formula  space group  functional  result
platinum gallium telluride PtGaTe4  C2/m  r²SCAN+rVV10  states at Fermi level with spin-orbit coupling 0.34 per eV per atom
cesium sodium copper fluoride Cs3Na2CuF9  P-3m1  r2SCAN  mean Bader charge (Cs) 0.92 e; mean Bader charge (Na) 0.91 e; mean Bader charge (Cu) 1.76 e; mean Bader charge (F) -0.70 e
cesium silver bismuth sulfide CsAg2BiS3  P21/c  r²SCAN+rVV10 shifted to the HSE06 gap  computed onset above band gap 0.53 eV; onset of direct absorption at 10 per μm 2.70 eV; direct absorption at 589 nm 0.31 per μm; efficiency of an ideal solar cell 0.5 μm thick by direct absorption 13.8 %
Ti-Cu-Au compound TiCu2Au  F-43m  r2SCAN  colour CIELAB (L*) 73; colour CIELAB (a*) 4; colour CIELAB (b*) -3; colour CIELAB (C*) 5
SrGeSe3  C2/m  r²SCAN+rVV10  energy above hull 63 meV/atom; cohesive energy 3.91 eV/atom; density 4.79 g/cm³
CrOF  P21/c  r²SCAN+U  Neel temperature 41 K; mean field temperature 101 K; Curie Weiss temperature -75 K; magnon bandwidth 20 meV; fastest magnon speed 5.4 km/s; slowest magnon speed 0.41 km/s
Ca-Ni-Ga compound Ca4NiGa  C2/c  r2SCAN  magnetisation 0.020 T; spin polarisation at Fermi level 9 %
CsCe2NiS5  Immm  r2SCAN  states at the Fermi level per eV per atom of its element (Ce 5d) 0.031; states at the Fermi level per eV per atom of its element (Ce 4f) 3.42; states at the Fermi level per eV per atom of its element (Ni 3d) 0.13; states at the Fermi level per eV per atom of its element (S 3p) 0.099
MgTi4GaN2  P-6m2  r2SCAN  states at the Fermi level 0.55 per eV per atom
La-Mg-Pd compound LaMg9Pd2  I41/amd  r2SCAN  mean Bader charge (La) 1.20 e; mean Bader charge (Mg) 0.96 e; mean Bader charge (Pd) -4.68 e
Ca4Au5Zn2  P2/m  r2SCAN  width of hyperbolic range 0.00 eV; mean interband ε2 from 800 to 2500 nm 33
titanium vanadium antimonide Ti8VSb2  Immm  r2SCAN  states at the Fermi level per eV per atom of its element (Ti 3d) 0.81; states at the Fermi level per eV per atom of its element (V 3d) 0.53; states at the Fermi level per eV per atom of its element (Sb 5s) 0.009; states at the Fermi level per eV per atom of its element (Sb 5p) 0.081
La-Ru-Au compound La2RuAu  Amm2  r2SCAN  formation energy -0.58 eV/atom
Hf2WAu  P4/mmm  r2SCAN  elastic constant (C11) 246 GPa; elastic constant (C12) 146 GPa; elastic constant (C13) 129 GPa; elastic constant (C33) 202 GPa; elastic constant (C44) 67.3 GPa; elastic constant (C66) 55.4 GPa
YZnGa  Imm2  r2SCAN  mean Bader charge (Y) 1.62 e; mean Bader charge (Zn) -0.69 e; mean Bader charge (Ga) -0.93 e
Sr3SbAs2  P-62m  r²SCAN+rVV10  shear modulus 23.6 GPa; Young's modulus 59.3 GPa; Poisson ratio 0.26; density 4.51 g/cm³; hydrostatic bulk modulus 40.8 GPa; universal anisotropy index 0.08